- Hf2SnO6 (I4/mmm), at 4 GPa: HSE06@PBE theoretical min. direct gap 3.714 eV